Relaxed structures from a DFT study of Al(N(CH3)2)3 adsorbed on Al-terminated θ-CuAl2(001) precovered with 2.2 hfac per nm²

They can include metastable forms and reference structures, such as a clean host or a free molecule. Learned potentials proposed many of the starting structures, and made any amorphous part.

A slab (Al81C26Cu30F24H22N3O8), relaxed in rev-vdW-DF2 with the first 60 atoms held:
194
Lattice="13.5152 0 0 0 13.5152 0 0 0 32.5" pbc="T T F"
Al 2.275 0.068 6
Al 5.474 0.428 6
Al 13.447 2.275 6
Al 3.131 2.635 6
Al 7.681 2.771 6
Al 10.88 3.131 6
Al 5.338 4.978 6
Al 8.537 5.338 6
Al 13.087 5.474 6
Al 2.771 5.834 6
Al 10.744 7.681 6
Al 0.428 8.041 6
Al 4.978 8.177 6
Al 8.177 8.537 6
Al 2.635 10.384 6
Al 5.834 10.744 6
Al 10.384 10.88 6
Al 0.068 11.24 6
Al 8.041 13.087 6
Al 11.24 13.447 6
Cu 0 0 7.218
Cu 9.461 1.352 7.218
Cu 5.406 2.703 7.218
Cu 1.352 4.055 7.218
Cu 10.812 5.406 7.218
Cu 6.758 6.758 7.218
Cu 2.703 8.109 7.218
Cu 12.164 9.461 7.218
Cu 8.109 10.812 7.218
Cu 4.055 12.164 7.218
Al 3.987 0.924 8.435
Al 7.186 1.284 8.435
Al 11.736 1.419 8.435
Al 1.419 1.779 8.435
Al 9.393 3.627 8.435
Al 12.591 3.987 8.435
Al 3.627 4.122 8.435
Al 6.826 4.482 8.435
Al 1.284 6.33 8.435
Al 4.482 6.69 8.435
Al 9.033 6.826 8.435
Al 12.232 7.186 8.435
Al 6.69 9.033 8.435
Al 9.889 9.393 8.435
Al 0.924 9.529 8.435
Al 4.122 9.889 8.435
Al 12.096 11.736 8.435
Al 1.779 12.096 8.435
Al 6.33 12.232 8.435
Al 9.529 12.591 8.435
Cu 0 0 9.653
Cu 9.461 1.352 9.653
Cu 5.406 2.703 9.653
Cu 1.352 4.055 9.653
Cu 10.812 5.406 9.653
Cu 6.758 6.758 9.653
Cu 2.703 8.109 9.653
Cu 12.164 9.461 9.653
Cu 8.109 10.812 9.653
Cu 4.055 12.164 9.653
Al 5.537 0.428 10.734
Al 10.958 3.111 10.698
Al 2.836 5.831 10.683
Al 13.508 2.253 10.849
Al 7.66 2.812 10.839
Al 5.381 4.988 10.811
Al 13.101 5.574 10.829
Al 4.983 8.153 10.836
Al 8.276 8.498 10.809
Al 2.596 10.414 10.796
Al 5.839 10.725 10.767
Al 0.093 11.231 10.842
Al 8.044 13.073 10.827
Al 11.198 13.372 10.774
Al 2.252 0.044 10.904
Al 3.109 2.593 10.86
Al 8.527 5.4 10.919
Al 10.833 7.693 10.888
Al 10.392 10.806 10.922
Al 0.449 8.129 10.962
Cu 9.424 1.333 12.087
Cu 5.358 2.793 12.149
Cu 1.319 4.046 12.141
Cu 2.736 8.138 12.13
Cu 8.177 10.802 12.091
Cu 4.078 12.208 12.073
Cu 0.012 0.028 12.151
Cu 10.718 5.538 12.211
Cu 6.748 6.746 12.203
Cu 12.205 9.48 12.236
Al 11.712 1.529 12.948
Al 9.375 3.651 12.941
Al 3.625 4.502 12.945
Al 6.638 9.134 12.933
Al 4.086 0.927 13.038
Al 12.464 4.002 13.003
Al 1.417 6.318 13.033
Al 4.15 9.971 12.998
Al 12.013 11.851 13.025
Al 6.347 12.281 13.101
Al 7.142 1.399 13.196
Al 1.808 12.144 13.312
Al 6.434 4.618 13.442
Al 1.054 9.585 13.402
Al 9.065 12.764 13.351
Al 1.165 1.959 13.466
Al 4.579 7.056 13.488
Al 9.974 9.536 13.503
Al 8.788 7.031 13.587
Al 11.794 7.33 13.575
O 0.06 6.775 14.121
O 7.999 3.816 14.23
O 2.7 1.126 14.264
O 10.57 12.186 14.257
O 7.717 12.497 14.723
C 7.722 2.54 14.922
O 0.34 2.184 15.046
C 2.276 13.395 14.966
O 1.329 9.227 15.135
C 10.313 10.99 15.11
F 10.08 2.757 15.193
F 12.196 4.519 15.183
O 5.856 4.77 15.324
F 12.688 10.99 15.274
F 4.658 13.311 15.277
C 12.834 6.853 15.376
N 4.824 7.339 15.501
H 5.751 9.264 15.507
N 8.13 6.839 15.572
H 7.737 8.951 15.595
H 3.974 9.291 15.588
H 2.707 7.376 15.73
C 8.952 2.216 15.768
C 6.538 2.537 15.785
H 3.415 5.742 15.764
F 3.471 11.502 15.757
C 3.45 12.86 15.79
C 1.186 0.129 15.933
F 9.17 0.898 15.921
F 3.296 3.475 15.871
C 4.877 8.759 15.928
C 8.044 11.827 15.866
C 0.403 1.222 15.976
C 5.673 3.542 15.956
H 9.079 4.958 15.966
C 12.824 5.479 16
H 10.158 6.379 16.012
C 11.522 10.941 16.014
C 9.184 11.149 16.042
C 3.559 6.778 16.084
H 9.361 8.479 16.148
F 0.557 4.993 16.203
Al 6.325 6.324 16.196
C 8.296 8.197 16.165
C 0.744 8.775 16.245
H 6.344 1.595 16.298
C 9.155 6.003 16.273
C 13.375 7.766 16.38
C 4.379 3.362 16.709
F 5.871 11.368 16.706
H 1.095 12.923 16.739
F 11.693 1.405 16.807
F 11.53 9.819 16.762
F 11.61 11.987 16.868
F 8.91 2.74 17.024
H 4.905 8.847 17.023
H 9.323 10.682 17.016
C 7.069 11.941 17.007
F 3.474 13.193 17.094
C 13.009 1.456 17.161
F 12.157 5.432 17.165
H 3.572 6.818 17.184
H 7.955 8.208 17.219
F 4.319 2.149 17.284
F 6.807 13.236 17.329
H 9.041 6.076 17.365
H 13.004 7.589 17.389
F 0.956 10.848 17.416
C 1.187 9.508 17.498
F 13.216 2.687 17.695
F 4.184 4.281 17.684
F 2.53 9.376 17.712
H 7.506 4.367 17.921
N 6.384 6.173 17.989
F 13.188 0.551 18.148
F 7.513 11.333 18.131
C 7.027 5.039 18.642
H 5.236 7.874 18.564
F 0.571 9.074 18.621
C 5.692 6.971 18.987
H 6.295 4.437 19.216
H 7.806 5.371 19.36
H 4.887 6.395 19.489
H 6.39 7.304 19.782

A slab (Al81C26Cu30F24H22N3O8), relaxed in rev-vdW-DF2 with the first 60 atoms held:
194
Lattice="13.5152 0 0 0 13.5152 0 0 0 32.5" pbc="T T F"
Al 2.275 0.068 6
Al 5.474 0.428 6
Al 13.447 2.275 6
Al 3.131 2.635 6
Al 7.681 2.771 6
Al 10.88 3.131 6
Al 5.338 4.978 6
Al 8.537 5.338 6
Al 13.087 5.474 6
Al 2.771 5.834 6
Al 10.744 7.681 6
Al 0.428 8.041 6
Al 4.978 8.177 6
Al 8.177 8.537 6
Al 2.635 10.384 6
Al 5.834 10.744 6
Al 10.384 10.88 6
Al 0.068 11.24 6
Al 8.041 13.087 6
Al 11.24 13.447 6
Cu 0 0 7.218
Cu 9.461 1.352 7.218
Cu 5.406 2.703 7.218
Cu 1.352 4.055 7.218
Cu 10.812 5.406 7.218
Cu 6.758 6.758 7.218
Cu 2.703 8.109 7.218
Cu 12.164 9.461 7.218
Cu 8.109 10.812 7.218
Cu 4.055 12.164 7.218
Al 3.987 0.924 8.435
Al 7.186 1.284 8.435
Al 11.736 1.419 8.435
Al 1.419 1.779 8.435
Al 9.393 3.627 8.435
Al 12.591 3.987 8.435
Al 3.627 4.122 8.435
Al 6.826 4.482 8.435
Al 1.284 6.33 8.435
Al 4.482 6.69 8.435
Al 9.033 6.826 8.435
Al 12.232 7.186 8.435
Al 6.69 9.033 8.435
Al 9.889 9.393 8.435
Al 0.924 9.529 8.435
Al 4.122 9.889 8.435
Al 12.096 11.736 8.435
Al 1.779 12.096 8.435
Al 6.33 12.232 8.435
Al 9.529 12.591 8.435
Cu 0 0 9.653
Cu 9.461 1.352 9.653
Cu 5.406 2.703 9.653
Cu 1.352 4.055 9.653
Cu 10.812 5.406 9.653
Cu 6.758 6.758 9.653
Cu 2.703 8.109 9.653
Cu 12.164 9.461 9.653
Cu 8.109 10.812 9.653
Cu 4.055 12.164 9.653
Al 5.548 0.423 10.736
Al 10.98 3.104 10.674
Al 7.663 2.788 10.849
Al 5.327 5.005 10.803
Al 2.733 5.865 10.797
Al 10.767 7.706 10.756
Al 8.252 8.501 10.792
Al 2.607 10.393 10.813
Al 5.834 10.707 10.767
Al 0.112 11.24 10.827
Al 8.056 13.068 10.831
Al 11.216 13.388 10.773
Al 2.268 0.058 10.89
Al 0.013 2.267 10.865
Al 3.113 2.619 10.879
Al 8.51 5.356 10.895
Al 13.102 5.586 10.889
Al 4.969 8.125 10.856
Al 10.39 10.852 10.885
Al 0.445 8.104 11.027
Cu 0.027 0.027 12.135
Cu 9.452 1.302 12.082
Cu 10.711 5.505 12.141
Cu 8.182 10.795 12.081
Cu 4.093 12.2 12.071
Cu 5.383 2.792 12.162
Cu 1.333 4.083 12.197
Cu 6.791 6.726 12.205
Cu 2.716 8.086 12.214
Cu 12.198 9.555 12.152
Al 11.737 1.548 12.936
Al 9.451 3.607 12.926
Al 6.671 9.117 12.931
Al 4.07 0.94 13.018
Al 12.482 4.03 13.033
Al 3.673 4.517 12.99
Al 4.171 9.947 13.005
Al 12.059 11.866 13.059
Al 6.356 12.273 13.099
Al 7.171 1.368 13.198
Al 11.714 7.421 13.271
Al 1.844 12.151 13.287
Al 6.528 4.578 13.431
Al 1.483 6.284 13.433
Al 1.036 9.608 13.383
Al 9.969 9.559 13.428
Al 9.07 12.737 13.368
Al 1.166 1.928 13.457
Al 8.891 6.961 13.518
Al 4.694 7.081 13.55
O 8.103 3.768 14.229
O 2.703 1.134 14.276
O 10.586 12.168 14.257
O 12.582 7.145 14.743
O 7.766 12.423 14.75
C 7.817 2.495 14.916
O 0.227 1.998 14.994
F 12.555 4.455 15.043
C 2.325 13.377 14.959
O 1.202 9.413 15.149
C 10.361 10.937 15.071
F 10.189 2.652 15.213
C 0.263 6.558 15.218
F 12.722 11.214 15.154
F 4.713 13.36 15.248
O 5.995 4.749 15.334
N 8.41 6.728 15.524
N 5.152 7.36 15.545
H 6.135 9.26 15.486
H 8.053 8.845 15.621
H 4.376 9.343 15.667
F 3.579 11.512 15.707
C 9.039 2.128 15.758
C 6.647 2.506 15.794
H 9.347 4.826 15.84
C 3.522 12.868 15.761
C 1.233 0.045 15.934
F 9.209 0.8 15.876
C 0.357 1.064 15.945
F 3.432 3.492 15.937
C 13.401 5.251 15.894
H 3.709 5.818 15.916
H 10.453 6.227 15.888
H 3.074 7.473 15.922
C 11.621 10.799 15.908
C 8.114 11.748 15.881
C 5.803 3.526 15.976
C 5.273 8.777 15.96
C 9.259 11.072 16.039
C 8.626 8.069 16.143
H 9.694 8.333 16.085
F 0.943 4.502 16.212
C 9.451 5.861 16.166
Al 6.614 6.264 16.189
C 3.921 6.847 16.221
C 1.111 8.689 16.248
H 6.449 1.568 16.315
C 0.8 7.385 16.344
F 11.84 9.532 16.302
F 11.629 0.866 16.694
F 5.921 11.429 16.736
H 1.193 12.84 16.748
C 4.527 3.364 16.755
F 9.003 2.615 17.03
F 12.632 5.381 16.993
H 9.42 10.601 17.009
F 11.661 11.57 17.015
C 7.163 11.89 17.041
C 12.891 1.207 17.083
H 5.37 8.867 17.052
F 3.546 13.185 17.07
H 8.333 8.056 17.21
F 4.458 2.152 17.332
H 9.367 5.908 17.263
H 0.852 6.939 17.337
H 4.005 6.891 17.318
F 7.006 13.19 17.414
F 12.823 2.488 17.525
C 1.474 9.451 17.517
F 0.89 10.676 17.544
F 2.821 9.664 17.616
F 4.365 4.285 17.737
H 7.705 4.239 17.888
N 6.703 6.11 17.983
F 13.199 0.425 18.142
F 7.574 11.206 18.134
C 7.296 4.943 18.622
H 5.734 7.909 18.588
F 1.106 8.802 18.644
C 6.132 6.974 19.001
H 6.55 4.391 19.228
H 8.121 5.229 19.307
H 5.307 6.475 19.55
H 6.894 7.255 19.756

A slab (Al81C26Cu30F24H22N3O8), relaxed in rev-vdW-DF2 with the first 60 atoms held:
194
Lattice="13.5152 0 0 0 13.5152 0 0 0 32.5" pbc="T T F"
Al 2.275 0.068 6
Al 5.474 0.428 6
Al 13.447 2.275 6
Al 3.131 2.635 6
Al 7.681 2.771 6
Al 10.88 3.131 6
Al 5.338 4.978 6
Al 8.537 5.338 6
Al 13.087 5.474 6
Al 2.771 5.834 6
Al 10.744 7.681 6
Al 0.428 8.041 6
Al 4.978 8.177 6
Al 8.177 8.537 6
Al 2.635 10.384 6
Al 5.834 10.744 6
Al 10.384 10.88 6
Al 0.068 11.24 6
Al 8.041 13.087 6
Al 11.24 13.447 6
Cu 0 0 7.218
Cu 9.461 1.352 7.218
Cu 5.406 2.703 7.218
Cu 1.352 4.055 7.218
Cu 10.812 5.406 7.218
Cu 6.758 6.758 7.218
Cu 2.703 8.109 7.218
Cu 12.164 9.461 7.218
Cu 8.109 10.812 7.218
Cu 4.055 12.164 7.218
Al 3.987 0.924 8.435
Al 7.186 1.284 8.435
Al 11.736 1.419 8.435
Al 1.419 1.779 8.435
Al 9.393 3.627 8.435
Al 12.591 3.987 8.435
Al 3.627 4.122 8.435
Al 6.826 4.482 8.435
Al 1.284 6.33 8.435
Al 4.482 6.69 8.435
Al 9.033 6.826 8.435
Al 12.232 7.186 8.435
Al 6.69 9.033 8.435
Al 9.889 9.393 8.435
Al 0.924 9.529 8.435
Al 4.122 9.889 8.435
Al 12.096 11.736 8.435
Al 1.779 12.096 8.435
Al 6.33 12.232 8.435
Al 9.529 12.591 8.435
Cu 0 0 9.653
Cu 9.461 1.352 9.653
Cu 5.406 2.703 9.653
Cu 1.352 4.055 9.653
Cu 10.812 5.406 9.653
Cu 6.758 6.758 9.653
Cu 2.703 8.109 9.653
Cu 12.164 9.461 9.653
Cu 8.109 10.812 9.653
Cu 4.055 12.164 9.653
Al 5.558 0.441 10.712
Al 10.953 3.123 10.684
Al 0.138 11.241 10.741
Al 2.255 0.106 10.834
Al 13.492 2.276 10.803
Al 7.696 2.838 10.806
Al 13.081 5.452 10.833
Al 2.855 5.801 10.809
Al 10.682 7.716 10.791
Al 0.43 8.024 10.769
Al 8.181 8.534 10.845
Al 2.654 10.381 10.834
Al 5.804 10.706 10.819
Al 8.1 13.083 10.824
Al 11.227 13.392 10.835
Al 3.116 2.704 10.92
Al 5.404 4.98 10.876
Al 4.987 8.127 10.915
Al 10.346 10.851 10.9
Al 8.527 5.405 10.953
Cu 13.476 0.082 12.149
Cu 9.477 1.325 12.099
Cu 10.819 5.432 12.118
Cu 2.763 8.11 12.099
Cu 12.178 9.51 12.073
Cu 4.059 12.172 12.104
Cu 5.338 2.786 12.185
Cu 1.295 4.04 12.192
Cu 8.094 10.887 12.164
Cu 6.752 6.741 12.262
Al 3.917 0.971 12.937
Al 11.736 1.773 12.93
Al 1.187 6.449 12.931
Al 6.383 12.605 12.927
Al 9.467 3.636 12.999
Al 12.228 7.272 12.992
Al 6.611 9.162 13.039
Al 12.152 11.756 13.015
Al 0.94 9.608 13.087
Al 1.759 12.228 13.203
Al 7.282 1.696 13.283
Al 9.117 6.903 13.318
Al 9.89 9.449 13.3
Al 3.672 10.082 13.363
Al 0.984 1.927 13.469
Al 12.621 4.329 13.464
Al 4.513 6.915 13.507
Al 9.243 12.82 13.499
Al 3.213 4.374 13.629
Al 6.015 4.64 13.665
O 2.564 1.143 14.257
O 8.211 3.256 14.271
O 5.181 9.514 14.289
O 10.777 11.948 14.257
O 2.318 9.824 14.731
C 10.369 10.695 14.95
C 2.283 13.375 14.939
O 9.404 6.32 14.992
C 4.888 8.315 15.125
O 8.431 13.011 15.101
F 4.648 13.436 15.158
C 7.316 3.924 15.255
F 7.262 8.194 15.279
F 12.752 10.643 15.273
F 6.474 1.678 15.445
O 0.394 2.07 15.359
N 12.757 4.604 15.482
H 11.766 6.485 15.548
H 0.029 6.588 15.501
N 2.51 4.259 15.583
H 10.637 4.479 15.636
H 2.02 6.353 15.552
H 11.462 2.908 15.688
F 11.599 8.807 15.713
C 11.55 10.165 15.769
C 3.495 13.068 15.802
C 1.097 13.357 15.798
F 11.365 0.687 15.923
C 12.7 6.026 15.907
C 2.634 9.168 15.883
C 9.268 10.916 15.908
C 0.226 0.839 15.987
H 3.571 2.443 16
C 11.518 3.948 16.018
C 6.095 8.151 16.014
C 8.479 12.003 15.986
H 4.54 3.945 16.058
C 2.608 5.637 16.142
C 8.759 5.921 16.08
H 3.659 5.963 16.121
C 3.774 8.498 16.073
F 3.599 11.77 16.126
C 7.03 2.729 16.171
Al 0.753 3.656 16.219
C 7.888 4.907 16.202
C 3.566 3.494 16.305
H 0.912 12.409 16.302
F 8.169 2.243 16.704
F 6.037 6.969 16.669
F 0.472 8.604 16.666
H 9.157 10.159 16.68
F 6.218 11.987 16.726
C 12.458 0.629 16.752
F 3.517 0.246 16.98
H 12.703 6.12 17.002
F 6.24 9.113 16.952
C 1.628 9.245 17.002
H 11.49 3.982 17.117
H 3.913 8.043 17.052
F 9.261 7.998 17.15
F 11.556 10.474 17.08
C 7.509 12.136 17.14
F 6.186 2.968 17.191
H 7.481 4.798 17.208
H 2.266 5.66 17.195
F 1.286 10.52 17.317
F 12.445 12.94 17.35
H 3.438 3.565 17.395
C 9.16 6.662 17.354
F 12.238 1.557 17.713
F 7.588 13.357 17.721
F 10.386 6.257 17.809
H 2.012 1.771 17.97
N 0.816 3.532 18.013
F 2.074 8.66 18.137
F 7.722 11.217 18.108
F 8.296 6.477 18.378
H 13.108 5.188 18.554
C 1.498 2.429 18.681
C 0.074 4.306 18.994
H 0.785 1.801 19.251
H 2.254 2.798 19.405
H 12.795 3.702 19.481
H 0.742 4.67 19.8

A slab (Al81C26Cu30F24H22N3O8), relaxed in rev-vdW-DF2 with the first 60 atoms held:
194
Lattice="13.5152 0 0 0 13.5152 0 0 0 32.5" pbc="T T F"
Al 2.275 0.068 6
Al 5.474 0.428 6
Al 13.447 2.275 6
Al 3.131 2.635 6
Al 7.681 2.771 6
Al 10.88 3.131 6
Al 5.338 4.978 6
Al 8.537 5.338 6
Al 13.087 5.474 6
Al 2.771 5.834 6
Al 10.744 7.681 6
Al 0.428 8.041 6
Al 4.978 8.177 6
Al 8.177 8.537 6
Al 2.635 10.384 6
Al 5.834 10.744 6
Al 10.384 10.88 6
Al 0.068 11.24 6
Al 8.041 13.087 6
Al 11.24 13.447 6
Cu 0 0 7.218
Cu 9.461 1.352 7.218
Cu 5.406 2.703 7.218
Cu 1.352 4.055 7.218
Cu 10.812 5.406 7.218
Cu 6.758 6.758 7.218
Cu 2.703 8.109 7.218
Cu 12.164 9.461 7.218
Cu 8.109 10.812 7.218
Cu 4.055 12.164 7.218
Al 3.987 0.924 8.435
Al 7.186 1.284 8.435
Al 11.736 1.419 8.435
Al 1.419 1.779 8.435
Al 9.393 3.627 8.435
Al 12.591 3.987 8.435
Al 3.627 4.122 8.435
Al 6.826 4.482 8.435
Al 1.284 6.33 8.435
Al 4.482 6.69 8.435
Al 9.033 6.826 8.435
Al 12.232 7.186 8.435
Al 6.69 9.033 8.435
Al 9.889 9.393 8.435
Al 0.924 9.529 8.435
Al 4.122 9.889 8.435
Al 12.096 11.736 8.435
Al 1.779 12.096 8.435
Al 6.33 12.232 8.435
Al 9.529 12.591 8.435
Cu 0 0 9.653
Cu 9.461 1.352 9.653
Cu 5.406 2.703 9.653
Cu 1.352 4.055 9.653
Cu 10.812 5.406 9.653
Cu 6.758 6.758 9.653
Cu 2.703 8.109 9.653
Cu 12.164 9.461 9.653
Cu 8.109 10.812 9.653
Cu 4.055 12.164 9.653
Al 5.536 0.428 10.734
Al 10.956 3.111 10.698
Al 2.835 5.831 10.684
Al 13.507 2.253 10.849
Al 7.659 2.812 10.839
Al 5.379 4.988 10.812
Al 13.1 5.574 10.828
Al 4.981 8.153 10.836
Al 8.274 8.498 10.809
Al 2.594 10.414 10.795
Al 5.839 10.724 10.767
Al 0.091 11.231 10.843
Al 8.044 13.073 10.827
Al 11.197 13.372 10.774
Al 2.251 0.044 10.904
Al 3.108 2.593 10.859
Al 8.525 5.401 10.919
Al 10.831 7.693 10.887
Al 10.39 10.806 10.922
Al 0.447 8.129 10.961
Cu 9.423 1.334 12.087
Cu 5.356 2.792 12.149
Cu 1.317 4.046 12.14
Cu 2.732 8.139 12.13
Cu 8.174 10.803 12.091
Cu 4.076 12.209 12.073
Cu 0.009 0.028 12.151
Cu 10.714 5.539 12.211
Cu 6.743 6.745 12.203
Cu 12.202 9.48 12.236
Al 11.711 1.529 12.948
Al 9.37 3.652 12.94
Al 3.621 4.498 12.947
Al 6.635 9.133 12.934
Al 4.083 0.927 13.038
Al 12.462 4.003 13.002
Al 1.411 6.318 13.032
Al 4.148 9.971 12.996
Al 12.009 11.851 13.024
Al 6.345 12.28 13.103
Al 7.14 1.399 13.195
Al 1.806 12.143 13.31
Al 6.428 4.617 13.446
Al 1.05 9.584 13.403
Al 9.061 12.766 13.351
Al 1.163 1.96 13.467
Al 4.572 7.051 13.485
Al 9.97 9.537 13.502
Al 8.782 7.031 13.588
Al 11.79 7.33 13.576
O 0.055 6.773 14.123
O 7.995 3.817 14.23
O 2.696 1.126 14.263
O 10.565 12.188 14.257
O 7.711 12.498 14.722
C 7.719 2.54 14.921
O 0.339 2.185 15.048
C 2.272 13.394 14.964
O 1.318 9.228 15.137
C 10.308 10.992 15.109
F 10.077 2.756 15.193
F 12.191 4.517 15.183
O 5.853 4.768 15.33
F 12.682 10.992 15.273
F 4.654 13.309 15.275
C 12.827 6.852 15.377
N 4.812 7.336 15.498
H 5.728 9.266 15.509
N 8.121 6.842 15.571
H 7.72 8.953 15.598
H 3.95 9.281 15.57
H 2.695 7.362 15.724
C 8.948 2.216 15.768
C 6.536 2.535 15.785
H 3.41 5.731 15.763
F 3.464 11.504 15.762
C 3.446 12.862 15.79
C 1.181 0.128 15.93
F 9.165 0.898 15.925
F 3.295 3.461 15.883
C 4.852 8.757 15.921
C 8.039 11.826 15.865
C 0.4 1.221 15.975
C 5.671 3.54 15.961
H 9.073 4.961 15.963
C 12.815 5.479 16.002
H 10.149 6.384 16.018
C 11.516 10.942 16.014
C 9.178 11.15 16.04
C 3.548 6.768 16.081
H 9.349 8.486 16.142
F 0.548 4.994 16.21
Al 6.316 6.326 16.197
C 8.286 8.2 16.164
C 0.734 8.775 16.247
H 6.342 1.591 16.296
C 9.145 6.005 16.274
C 13.366 7.765 16.381
C 4.381 3.358 16.719
F 5.865 11.361 16.701
H 1.089 12.919 16.734
F 11.69 1.4 16.806
F 11.524 9.818 16.759
F 11.603 11.986 16.869
F 8.905 2.743 17.024
H 4.868 8.849 17.017
H 9.317 10.682 17.014
C 7.061 11.937 17.005
F 3.47 13.199 17.093
C 13.005 1.453 17.16
F 12.143 5.432 17.164
H 3.561 6.81 17.181
H 7.952 8.209 17.22
F 4.328 2.148 17.302
F 6.797 13.231 17.329
H 9.028 6.075 17.366
H 12.994 7.588 17.389
F 0.934 10.848 17.421
C 1.175 9.509 17.501
F 13.21 2.685 17.695
F 4.184 4.282 17.689
F 2.519 9.385 17.711
H 7.477 4.362 17.931
N 6.376 6.182 17.991
F 13.185 0.548 18.147
F 7.505 11.328 18.128
C 7.011 5.048 18.649
H 5.264 7.908 18.557
F 0.563 9.07 18.623
C 5.703 6.999 18.986
H 6.277 4.459 19.234
H 7.799 5.376 19.358
H 4.888 6.442 19.493
H 6.409 7.323 19.776

A slab (Al81C26Cu30F24H22N3O8), relaxed in rev-vdW-DF2 with the first 60 atoms held:
194
Lattice="13.5152 0 0 0 13.5152 0 0 0 32.5" pbc="T T F"
Al 2.275 0.068 6
Al 5.474 0.428 6
Al 13.447 2.275 6
Al 3.131 2.635 6
Al 7.681 2.771 6
Al 10.88 3.131 6
Al 5.338 4.978 6
Al 8.537 5.338 6
Al 13.087 5.474 6
Al 2.771 5.834 6
Al 10.744 7.681 6
Al 0.428 8.041 6
Al 4.978 8.177 6
Al 8.177 8.537 6
Al 2.635 10.384 6
Al 5.834 10.744 6
Al 10.384 10.88 6
Al 0.068 11.24 6
Al 8.041 13.087 6
Al 11.24 13.447 6
Cu 0 0 7.218
Cu 9.461 1.352 7.218
Cu 5.406 2.703 7.218
Cu 1.352 4.055 7.218
Cu 10.812 5.406 7.218
Cu 6.758 6.758 7.218
Cu 2.703 8.109 7.218
Cu 12.164 9.461 7.218
Cu 8.109 10.812 7.218
Cu 4.055 12.164 7.218
Al 3.987 0.924 8.435
Al 7.186 1.284 8.435
Al 11.736 1.419 8.435
Al 1.419 1.779 8.435
Al 9.393 3.627 8.435
Al 12.591 3.987 8.435
Al 3.627 4.122 8.435
Al 6.826 4.482 8.435
Al 1.284 6.33 8.435
Al 4.482 6.69 8.435
Al 9.033 6.826 8.435
Al 12.232 7.186 8.435
Al 6.69 9.033 8.435
Al 9.889 9.393 8.435
Al 0.924 9.529 8.435
Al 4.122 9.889 8.435
Al 12.096 11.736 8.435
Al 1.779 12.096 8.435
Al 6.33 12.232 8.435
Al 9.529 12.591 8.435
Cu 0 0 9.653
Cu 9.461 1.352 9.653
Cu 5.406 2.703 9.653
Cu 1.352 4.055 9.653
Cu 10.812 5.406 9.653
Cu 6.758 6.758 9.653
Cu 2.703 8.109 9.653
Cu 12.164 9.461 9.653
Cu 8.109 10.812 9.653
Cu 4.055 12.164 9.653
Al 13.432 2.307 10.719
Al 10.917 3.14 10.746
Al 2.864 5.818 10.699
Al 2.277 0.098 10.849
Al 5.513 0.441 10.783
Al 3.134 2.628 10.841
Al 8.531 5.287 10.846
Al 0.424 7.997 10.828
Al 8.249 8.529 10.761
Al 2.601 10.404 10.807
Al 5.791 10.733 10.843
Al 10.401 10.896 10.786
Al 8.053 13.11 10.817
Al 11.24 13.424 10.822
Al 7.679 2.745 10.936
Al 5.421 4.971 10.871
Al 13.087 5.468 10.912
Al 10.826 7.68 10.89
Al 4.974 8.169 10.899
Al 0.06 11.276 10.904
Cu 13.503 0.042 12.063
Cu 9.495 1.361 12.111
Cu 1.38 4.087 12.095
Cu 2.728 8.106 12.073
Cu 8.063 10.852 12.117
Cu 4.055 12.237 12.133
Cu 5.458 2.745 12.187
Cu 10.862 5.445 12.16
Cu 6.76 6.77 12.182
Cu 12.228 9.482 12.203
Al 11.813 1.616 12.976
Al 3.688 4.395 12.963
Al 9.076 7.026 13.01
Al 6.622 9.116 13.029
Al 6.409 12.478 13.023
Al 9.699 12.543 13.046
Al 4.03 1.025 13.111
Al 1.134 1.92 13.136
Al 9.505 3.648 13.051
Al 1.417 6.342 13.066
Al 1.016 9.628 13.064
Al 9.88 9.556 13.126
Al 3.761 10.104 13.255
Al 1.778 12.345 13.292
Al 7.33 1.374 13.44
Al 12.684 4.083 13.387
Al 4.509 6.872 13.44
Al 12.227 11.75 13.362
Al 6.62 4.653 13.477
Al 12.023 7.371 13.452
O 2.506 1.31 14.236
O 8.154 3.873 14.321
O 0.007 6.569 14.301
O 5.159 9.446 14.257
O 2.357 9.902 14.562
O 13.243 11.892 14.89
C 2.138 0.026 14.96
O 5.679 4.772 15.022
C 13.132 5.321 15.024
O 11.033 7.47 14.961
C 7.8 2.632 15.068
C 4.843 8.232 15.067
F 4.524 0.208 15.271
F 10.184 2.373 15.334
F 1.987 5.221 15.306
F 7.216 8.28 15.331
C 2.529 9.097 15.666
C 13.382 12.905 15.744
C 0.927 0.228 15.799
C 5.737 3.792 15.939
C 0.785 4.937 15.919
C 11.953 5.476 15.907
C 11.058 6.478 15.865
C 3.617 8.344 15.891
C 3.33 13.288 15.879
C 8.969 2.291 15.982
C 6.635 2.793 15.966
C 6.023 8.165 16.023
F 0.188 8.963 16.013
F 3.513 11.981 16.146
F 11.044 12.986 16.09
F 0.757 3.609 16.196
F 8.744 6.075 16.172
F 3.476 3.227 16.345
F 8.838 1.032 16.453
H 0.94 1.003 16.569
C 1.383 9.194 16.639
H 6.539 2.031 16.741
H 11.838 4.707 16.674
C 12.24 13.039 16.739
C 9.879 6.518 16.804
F 6.07 7.055 16.756
H 3.617 7.729 16.795
H 9.13 10.805 16.805
C 4.588 3.785 16.919
F 6.026 9.228 16.892
F 3.292 0.422 17.058
F 9.094 3.111 17.052
F 0.834 5.584 17.104
F 9.618 7.782 17.212
F 1.294 10.438 17.175
H 7.562 11.571 17.196
F 4.235 5.033 17.31
F 12.274 0.684 17.431
C 8.554 11.322 17.605
F 12.25 12.023 17.631
F 1.492 8.317 17.654
H 9.083 12.272 17.817
F 10.046 5.75 17.9
F 4.852 3.064 18.031
H 5.317 13.085 18.459
H 10.397 9.684 18.642
H 3.572 11.263 18.586
N 8.437 10.494 18.789
H 8.199 7.511 19.229
C 9.728 10.177 19.373
N 5.513 11.206 19.447
C 5.733 12.64 19.386
H 6.808 12.872 19.42
H 3.969 9.765 19.46
Al 6.856 10.023 19.489
C 4.104 10.857 19.467
H 6.806 6.449 19.565
H 10.251 11.089 19.724
C 7.431 7.269 19.976
H 9.612 9.502 20.235
H 5.248 13.162 20.236
N 6.634 8.44 20.294
H 3.591 11.257 20.366
H 7.942 6.867 20.874
H 4.903 7.393 20.952
C 5.624 8.162 21.297
H 5.058 9.07 21.55
H 6.081 7.779 22.231
